DFT results

HSE06 on r2SCAN geometries gives heavily doped AlP (F-43m) with 3.12% substitution of Al by Zn ([Zn] = 7.6×10²⁰ cm⁻³) (periodic array of neutral dopants, at the undoped r2SCAN lattice, no spin-orbit coupling) (remark: not checked against measurements) a number of valence-band holes per acceptor of 1 and a theoretical E_C − E_V of the undoped host of 2.285 eV.
HSE06 on r2SCAN geometries gives GaP (F-43m) with 6.25% of the Ga atoms replaced by Zn (1.5×10²¹ cm⁻³) (periodic array of neutral dopants, at the undoped r2SCAN lattice, no spin-orbit coupling) (remark: not checked against measurements) a number of valence-band holes per acceptor of 1 and a theoretical E_C − E_V of the undoped host of 2.263 eV.
TASK on r2SCAN geometries gives heavily doped AlP (F-43m) with 3.12% substitution of Al by Cd ([Cd] = 7.6×10²⁰ cm⁻³) (periodic array of neutral dopants, at the undoped r2SCAN lattice, no spin-orbit coupling) (remark: not checked against measurements; one dopant per cell can't show mixed charge states) a number of valence-band holes per acceptor of 1.
LAK on r2SCAN geometries predicts that AlAs (F-43m) with Si on 3.12% of the As sites (6.8×10²⁰ cm⁻³) (periodic array of neutral dopants, at the undoped r2SCAN lattice, no spin-orbit coupling) (remark: not checked against measurements) has a number of valence-band holes per acceptor of 1.
HSE06 on r2SCAN geometries gives the P-4m2 phase of InAlP₂ in which magnesium substitutes for 12.5% of the indium atoms (1.4×10²¹ dopants per cm³) (ordered alloy, periodic array of neutral dopants, at the undoped r2SCAN lattice, no spin-orbit coupling) (remark: not checked against measurements) a number of valence-band holes per acceptor of 1 and a theoretical E_C − E_V of the undoped host of 2.266 eV.
DFT-r2SCAN gives AlSb (F-43m) with C on 1.56% of the Sb sites (2.7×10²⁰ cm⁻³) (periodic array of neutral dopants, at the undoped r2SCAN+rVV10 lattice, no spin-orbit coupling) (remark: not checked against measurements) a number of valence-band holes per acceptor of 1.
HSE06 on r2SCAN geometries gives GaAlAs2 (P-4m2) with Be on 12.5% of the Al sites (1.4×10²¹ cm⁻³) (ordered alloy, periodic array of neutral dopants, at the undoped r2SCAN lattice, no spin-orbit coupling) (remark: not checked against measurements) a number of valence-band holes per acceptor of 1 and a theoretical E_C − E_V of the undoped host of 1.824 eV.
DFT-r2SCAN predicts that heavily doped InP (F-43m) with 1.56% substitution of In by Hg ([Hg] = 3.1×10²⁰ cm⁻³) (periodic array of neutral dopants, at the undoped r2SCAN+rVV10 lattice, no spin-orbit coupling) (remark: not checked against measurements) has a number of valence-band holes per acceptor of 1.